First-principles data

At the DFT (LDA) level, tetragonal (P42/nmc) ZrO2 with Al on 6.25% of the cation sites and compensating vacancies on 1.56% of the O sites (clamped to the polar phase's (001) plane at +1% biaxial strain, in its own lowest orientation, one quasi-random Zr30Al2O63 cell) (remark: the same calculation in r2SCAN+rVV10 missed its lab check; the tetragonal cell is distorted, and is tetragonal only on average) shows a relative energy with respect to the ferroelectric Pca2_1 film of -2.7 meV per formula unit.

At the PBEsol on r2SCAN+rVV10 geometries level, a polar o-phase (Pca21) ZrO2 (011) film with 8 layers of metal ions and vacuum on both sides (polar axis c, with 1 × (F⁻ added on the positive face and H⁺ added on the negative face) per 38 Å² cell) (remark: not checked against measurements) shows a surface energy (mean of both faces, relative to the crystal and free HF at 0 K) of 0.93 J m-2, a total energy referenced to the bulk monoclinic (P21/c) crystal and isolated HF molecules at T = 0 K of 325.9 meV per cation and an energy of the parent bulk crystal relative to the bulk monoclinic (P21/c) phase of 52.3 meV per cation.

At the DFT (r2SCAN) level, rocksalt Al0.75Sc0.25N co-doped with 8.33% Hf on the cation sublattice and 8.33% C on the anion sublattice (stress-free, one quasi-random Al32Sc12Hf4C4N44 cell) (remark: not checked against measurements) shows an a-axis length of 4.247 Å.

At the r2SCAN-D4//ωB97X-D3(BJ) level, the gas-phase ion-pair formation e⁻ + YCl2(SH) → YCl(SH)⁺ + Cl⁻ + e⁻ (remark: not checked against measurements) shows a minimum energy thermochemically required for the reaction at 0 K of 8.10 eV.